Relaxed structures from a DFT study of interstitial B near the interface of SiO2 on Si3N4

They can include metastable forms and reference structures, such as a clean host or a free molecule. Learned potentials proposed many of the starting structures, and made any amorphous part.

A periodic cell (BH22N162O150Si194, charge -1), relaxed in HSE06:
529
Lattice="11.3 11.3 0 -11.3 11.3 0 0.0291 0.0511 25.4063" pbc="T T T"
O 6.287 10.154 0.122
Si 6.892 8.652 0.243
O -5.025 10.193 0.23
N 1.746 6.512 0.34
Si -4.453 8.675 0.281
Si -8.085 9.745 0.338
Si 3.253 9.668 0.307
O 10.583 10.616 0.297
O -0.943 10.755 0.29
O -2.304 17.281 0.278
O -2.262 5.953 0.355
Si -2.246 13.738 0.396
N 1.748 17.723 0.352
N -0.568 19.169 0.423
N -0.603 7.97 0.463
O -1.058 14.865 0.48
Si -1.655 2.315 0.674
O 5.166 5.738 0.759
N 4.206 8.283 0.836
N -7.131 8.361 0.833
N 1.671 9.305 0.84
O 5.014 17.223 0.789
O -0.223 3.033 0.942
N 1.669 20.564 0.878
N -3.64 14.42 1.032
Si -4.876 15.803 1.021
Si 1.171 2.141 1.093
N 3.795 11.109 1.067
Si 6.177 16.124 1.076
N -7.537 11.145 1.154
Si 1.218 13.698 1.154
B -0.017 15.301 1.176
N -3.009 3.13 1.275
Si 5.514 10.907 1.286
Si 3.538 3.937 1.353
Si -1.293 6.687 1.428
Si -5.804 10.916 1.417
Si 3.552 15.136 1.353
Si -1.348 17.956 1.381
N 6.277 12.337 1.624
O 2.55 2.67 1.737
N -2.149 12.511 1.721
O 2.758 13.76 1.667
N 5.162 14.842 1.726
N 6.655 8.013 1.828
Si 10.653 11.188 1.841
Si -0.781 11.419 1.796
N 9.283 12.213 1.774
N -6.221 14.773 1.782
N -4.7 7.98 1.852
N -5.061 12.277 1.925
N -0.144 16.613 1.939
N -0.103 5.573 2.019
Si 1.514 6.216 1.977
Si 7.787 12.918 2.045
Si 1.565 17.403 1.983
N 0.547 12.489 2.147
N 0.681 0.973 2.212
Si -3.659 13.149 2.175
N 2.726 5.066 2.35
N -4.157 5.312 2.426
Si -6.31 8.393 2.407
Si 5.045 8.416 2.38
N 2.705 16.215 2.366
Si 1.226 9.305 2.523
N -4.17 16.622 2.459
Si 1.26 20.46 2.558
N -0.364 10.015 2.748
Si 5.54 13.464 2.727
Si -3.253 3.911 2.8
N 5.195 10.062 2.81
N -0.348 21.093 2.765
N -2.164 7.161 2.913
H -1.1 9.336 2.908
N -6.171 10.01 2.882
Si -7.608 10.989 2.944
Si 3.748 11.043 2.863
Si -5.902 13.456 2.853
Si -3.848 18.264 2.908
N -2.097 18.432 2.884
Si -3.913 6.948 2.97
N 1.433 18.782 2.993
N 1.403 7.648 3.078
H 3.741 6.794 3.434
N 7.104 13.85 3.403
Si -0.325 4.66 3.459
N -8.983 10.141 3.546
N 2.327 10.274 3.46
N 4.315 12.589 3.637
N -4.372 13.956 3.587
Si -3.665 15.545 3.644
Si -0.491 15.915 3.647
H 3.522 18.229 3.562
N 0.855 3.455 3.745
N -1.803 3.862 3.731
N -6.929 7.452 3.712
N 4.417 7.5 3.697
N -7.104 12.53 3.713
Si 0.672 1.721 3.837
Si 2.364 4.268 3.826
Si 0.646 13.039 3.832
N 0.784 14.765 3.806
H -0.578 21.099 3.751
N -1.947 15.097 3.877
Si 2.283 15.594 3.902
H -1.629 1.814 4.077
H -1.596 13.208 4.074
N -0.876 1.249 4.434
N -0.894 12.564 4.417
Si -1.115 18.768 4.416
Si -1.659 6.737 4.538
N 6.893 7.261 4.543
N -4.504 7.376 4.593
N 2.385 5.693 4.721
N -0.152 6.026 4.651
Si 1.33 6.964 4.709
N -0.278 17.241 4.652
Si 1.145 18.32 4.747
N 2.29 17.038 4.758
N -9.424 12.442 4.95
N 1.921 12.479 4.879
N 3.382 3.529 4.995
N 3.355 14.869 5.01
N -2.875 5.555 5.102
Si 5.291 7.173 5.137
Si -9.446 10.709 5.125
Si 1.855 10.75 5.071
Si 3.488 13.201 5.081
Si -6.087 7.207 5.18
Si -7.865 13.164 5.151
H 7.422 13.755 5.184
H -3.711 13.373 5.325
N -3.618 16.207 5.277
Si -2.275 4.022 5.444
Si -2.354 15.104 5.623
N 0.287 10.444 5.653
N 0.281 21.702 5.673
Si -1.098 11.638 5.786
Si 10.242 11.584 5.782
Si -3.488 17.835 5.802
Si 3.278 5.005 5.946
Si -3.538 6.834 5.923
N -2.062 7.767 5.862
N 8.06 14.007 5.948
N -2.098 18.865 5.881
N 4.84 5.654 5.997
Si 3.233 16.35 5.956
N 4.818 16.975 6.03
N -3.059 13.6 6.086
N 1.848 7.71 6.209
N -8.247 10.138 6.246
N 3.052 10.142 6.193
N 8.913 10.585 6.247
N -2.411 10.651 6.298
N 1.868 18.998 6.274
H -0.456 4.997 6.357
H -5.766 10.674 6.421
H 5.533 10.677 6.376
H -0.761 16.509 6.404
N 5.084 8.264 6.508
N -1.132 4.297 6.642
N -6.249 8.275 6.584
N -7.171 12.824 6.707
N 4.148 12.84 6.652
Si -7.963 8.518 6.833
Si 3.368 8.515 6.756
N -1.368 15.788 6.788
Si -2.017 9.065 6.909
Si 4.259 11.134 6.922
Si -2.078 20.252 6.881
Si -7.04 11.121 6.97
N -0.635 0.819 7.328
N -0.608 12.158 7.319
N -4.285 17.803 7.33
N 2.257 5.165 7.364
N -4.323 6.526 7.393
Si 0.329 10.655 7.354
Si -5.47 16.515 7.356
N 2.268 16.479 7.403
Si 5.756 16.553 7.423
Si 0.28 21.888 7.384
Si 7.451 13.772 7.531
Si -3.839 13.685 7.613
N -5.216 14.774 7.609
N 6.037 14.824 7.623
Si 1.835 6.796 7.727
Si 7.98 10.845 7.729
Si 6.349 8.066 7.794
N -3.605 9.123 7.777
N 7.685 9.121 7.754
Si -3.337 10.853 7.778
Si 1.834 18.097 7.777
Si -4.983 8.108 7.864
N -0.544 9.287 7.94
N 6.797 12.14 7.884
N -0.594 20.516 7.942
N -4.541 12.101 7.97
N -9.727 11.461 8.127
N 1.603 11.532 8.121
Si -6.629 13.827 8.085
Si 4.639 13.84 8.056
Si -1.056 3.78 8.23
N 0.517 14.494 8.24
N 0.576 3.127 8.255
N 3.19 7.675 8.293
Si -1.116 15.143 8.323
Si 0.498 1.464 8.395
Si 0.496 12.818 8.391
N 3.17 18.988 8.378
N -2.392 2.711 8.496
Si 1.945 4.048 8.612
N -2.401 14.021 8.583
Si 1.922 15.361 8.629
N -7.12 10.816 8.703
N 4.196 10.84 8.652
N 4.931 5.496 8.787
N 0.594 6.954 8.934
N -8.037 14.386 8.877
N 3.221 14.36 8.863
N 4.897 16.813 8.863
N 0.576 18.223 8.973
N -2.43 11.148 9.209
N 8.862 11.144 9.172
Si 5.65 11.654 9.192
Si 0.242 8.606 9.283
Si -5.677 11.629 9.262
Si 0.202 19.873 9.303
Si 4.325 6.968 9.388
N 5.64 8.1 9.423
Si -8.746 10.944 9.414
Si 2.581 10.975 9.394
N -5.67 8.112 9.485
Si 4.303 18.29 9.458
N -1.076 4.854 9.568
Si -1.894 12.742 9.609
Si 9.386 12.744 9.56
H -5.985 16.253 9.551
H 5.291 16.258 9.612
N -6.23 13.131 9.711
N 5.077 13.144 9.667
N -1.107 16.166 9.688
N 1.689 9.552 9.838
N 1.652 20.83 9.86
N -0.236 1.25 9.96
N -0.209 12.578 9.969
N 1.697 4.811 10.149
H -1.935 4.855 10.097
Si 0.248 5.737 10.183
N 1.696 16.102 10.184
Si 0.248 17.032 10.244
N -4.851 10.625 10.325
N 6.447 10.634 10.267
H -1.893 16.054 10.31
Si -7.758 13.58 10.402
Si 3.556 13.583 10.393
N -8.921 12.278 10.645
Si -3.264 11.163 10.692
Si 8.031 11.163 10.654
N 2.408 12.279 10.655
Si 5.877 9.106 10.792
N -0.388 8.678 10.88
Si -5.428 9.106 10.857
N -0.415 19.956 10.902
N 3.876 6.459 10.99
H -2.496 7.044 11.032
N -2.865 12.853 11.005
N 8.421 12.86 10.962
N 3.867 17.769 11.05
H -2.508 18.298 11.085
Si 2.928 5.002 11.322
Si 0.636 0.839 11.352
Si 1.187 9.202 11.438
Si 0.661 12.143 11.356
Si 2.925 16.305 11.355
Si 1.158 20.49 11.461
N -7.639 14.755 11.701
N 3.681 14.763 11.694
N -0.128 6.247 11.824
Si -1.318 7.536 11.76
Si -1.331 18.815 11.792
O -4.25 8.717 11.941
O 7.056 8.727 11.885
N -6.824 9.147 11.922
N 4.485 9.142 11.873
N -0.126 17.541 11.881
N -2.593 10.73 12.24
N 8.703 10.739 12.204
Si -7.536 7.617 12.324
Si 3.778 7.608 12.271
N -10.357 10.659 12.267
N 0.957 10.661 12.259
N 2.054 8 12.364
N 2.039 19.304 12.403
Si -2.21 12.438 12.505
Si 9.078 12.449 12.465
N -0.52 1.576 12.579
N -0.507 12.864 12.591
O 2.244 5.411 12.753
O 2.242 16.707 12.79
Si 1.164 6.609 12.908
O -5.684 16.018 12.919
O 5.626 16.029 12.937
Si -3.861 9.918 13.008
Si 7.44 9.914 12.97
N -5.206 11.045 13.04
N 6.094 11.04 13.001
Si 1.165 17.908 12.954
Si -6.768 14.818 13.233
Si 4.547 14.822 13.228
N -1.682 8.151 13.319
Si -6.684 10.225 13.311
Si 4.62 10.216 13.269
N -1.688 19.462 13.334
H -1.113 8.966 13.52
O -8.03 11.111 13.503
O 3.28 11.108 13.479
O 5.422 13.523 13.549
H -1.123 20.28 13.527
O -5.879 13.529 13.582
N 4.667 7.032 13.72
O -3.245 12.909 13.691
O 8.046 12.915 13.654
N -6.638 7.036 13.763
Si -9.591 10.738 13.782
Si 1.723 10.733 13.773
Si -5.283 5.95 13.925
O -3.835 6.739 13.911
Si 6.513 12.423 13.921
Si -5.281 17.245 13.895
O -3.836 18.041 13.888
Si -4.785 12.43 13.957
Si 0.117 1.874 14.113
Si 0.142 13.166 14.116
O 1.229 14.35 14.144
O 1.182 3.079 14.18
O 0.852 6.882 14.489
Si -2.878 7.933 14.524
O 0.856 18.185 14.532
Si -2.892 19.239 14.521
O 3.602 3.722 14.592
N 7.561 9.434 14.627
O 0.946 11.848 14.612
O -10.362 11.867 14.604
O 3.627 15.019 14.594
N -3.727 9.429 14.656
O 1.551 9.413 14.654
O 1.532 20.728 14.681
N -6.449 9.536 14.895
N 4.846 9.528 14.859
O -1.041 2.152 15.182
Si -6.77 7.909 15.247
Si 4.528 7.9 15.208
O -1 13.49 15.187
O -5.099 5.153 15.336
O -5.093 16.448 15.306
Si 2.246 3.291 15.397
Si 1.552 8.013 15.437
O 6.382 11.822 15.436
Si 2.264 14.584 15.381
O -4.909 11.821 15.471
Si 1.549 19.329 15.468
Si -5.014 10.182 15.627
Si 6.272 10.185 15.598
O 3.067 7.603 15.807
O 3.065 18.929 15.843
O -2.17 7.77 15.965
O -2.194 19.076 15.967
O -8.877 13.185 16.238
O 2.428 13.188 16.241
O -5.65 7.398 16.33
O 5.649 7.391 16.295
O 1.542 4.377 16.427
O 1.537 15.682 16.378
Si -4.951 5.971 16.719
Si -4.955 17.263 16.691
Si -1.046 2.002 16.782
O -0.772 5.817 16.834
Si -1.031 13.318 16.785
O -0.784 17.116 16.833
O 0.847 8.253 16.862
O 0.843 19.555 16.893
O -2.533 12.901 17.127
Si -1.982 6.803 17.242
O -5.153 9.957 17.238
O 6.13 9.976 17.212
O 8.761 12.88 17.152
Si -1.996 18.102 17.237
O 0.096 0.982 17.27
O -3.455 6.104 17.331
O 0.096 12.277 17.265
O -3.465 17.394 17.319
Si 0.234 4.678 17.381
Si -9.598 12.214 17.374
Si 1.702 12.212 17.371
Si 0.251 15.989 17.356
O -0.706 3.385 17.498
O -9.325 10.594 17.494
O 1.977 10.592 17.482
O -0.675 14.69 17.523
O -5.809 16.427 17.733
O 5.495 16.447 17.771
Si 1.236 9.26 18.086
Si 1.235 20.568 18.11
O -6.593 14.113 18.404
O 4.685 14.132 18.442
Si -3.304 13.095 18.521
Si 7.99 13.107 18.541
Si -5.453 10.784 18.605
Si 5.836 10.799 18.583
O -3.999 14.555 18.606
O 7.287 14.565 18.61
O -1.625 7.519 18.666
O -0.19 9.693 18.729
O 4.39 11.502 18.745
O -4.44 12.005 18.657
O 6.856 12.014 18.665
O -9.016 12.893 18.728
O 2.269 12.893 18.731
Si -5.469 15.229 18.747
O -1.646 18.827 18.658
O -0.195 21 18.743
O -6.901 11.485 18.761
Si 5.821 15.236 18.773
O 0.721 16.416 18.825
O 0.628 5.082 18.877
Si -7.455 12.961 19.144
O 2.123 8.414 19.172
Si 3.825 12.964 19.16
O 2.133 19.733 19.199
Si -1.305 8.854 19.556
Si -1.322 20.158 19.552
O -2.213 12.758 19.655
O 9.072 12.815 19.696
O -2.727 9.577 19.779
O 8.565 9.597 19.783
O -5.25 9.863 19.926
O 6.038 9.878 19.9
O 3.859 6.583 20.202
O -5.515 15.97 20.172
O 5.774 15.955 20.21
O 3.858 17.878 20.244
Si 0.786 16.297 20.431
Si 0.768 4.979 20.481
Si 2.525 7.485 20.461
Si 2.531 18.798 20.484
O 1.874 3.828 20.72
O -7.368 13.412 20.689
O 3.896 13.387 20.718
O 1.871 15.137 20.732
Si 7.359 9.902 20.841
O 1.328 6.457 20.886
Si -3.919 9.864 20.854
O 1.329 17.767 20.887
Si 4.87 5.646 21.081
O -0.684 8.778 21.064
O -0.641 15.878 21.123
Si 4.855 16.924 21.12
O -0.696 20.057 21.056
Si -2.308 12.308 21.206
Si 8.991 12.32 21.234
O -0.618 4.562 21.263
Si 3.16 3.264 21.52
O -3.615 11.352 21.472
O 7.664 11.388 21.462
O -1.044 11.392 21.616
O 10.239 11.368 21.614
Si 3.131 14.541 21.552
O 2.876 8.466 21.706
O 2.889 19.777 21.735
O 4.032 4.56 21.947
O -2.341 13.761 21.926
O -2.297 2.436 22.02
O -5.505 6.551 22.024
O 5.81 6.583 21.972
O -4.048 8.747 22.016
O 7.2 8.818 22.02
O 4.018 15.831 21.987
Si -0.461 21.263 22.146
Si -0.446 9.987 22.156
Si -1.267 14.924 22.314
O -10.182 10.261 22.381
O 1.135 10.279 22.38
Si -1.225 3.586 22.451
O -8.619 13.801 22.832
Si -4.49 7.447 22.901
Si 6.807 7.481 22.867
O 2.621 13.786 22.868
O -0.029 14.066 22.87
O 0.016 2.732 23.008
Si -9.104 9.218 22.986
Si 2.196 9.2 22.966
O -3.13 17.96 23.174
O -3.195 6.551 23.287
O -1.162 9.507 23.518
O -1.96 15.776 23.489
O -1.16 20.765 23.506
Si 1.436 3.006 23.699
O -1.955 4.386 23.659
O 1.47 4.684 23.715
Si 1.333 14.318 23.659
O 1.454 15.985 23.712
O 1.254 8.149 23.77
O 1.304 19.437 23.806
O 3.679 17.861 24.035
O 3.721 6.541 24.065
O -8.083 9.85 24.088
O 3.248 9.782 24.059
Si -2.939 16.793 24.291
Si -2.937 5.419 24.429
N -5.196 7.837 24.413
N 6.154 7.78 24.416
H -2.156 13.162 24.485
Si 2.538 5.547 24.601
Si 2.553 16.808 24.587
H -1.737 1.899 24.702
O -4.325 16.176 24.813
O 1.522 1.975 24.943
O -4.346 4.816 25.005
O 1.242 13.41 24.98
Si -1.374 9.368 25.114
Si -1.312 20.598 25.104
O 3.297 4.254 25.207
Si 4.815 7.037 25.208
Si -6.586 7.183 25.154
O 3.342 15.545 25.213
Si 1.044 8.032 25.366
O -2.888 8.941 25.359
O 8.466 8.97 25.391
Si 1.084 19.277 25.393
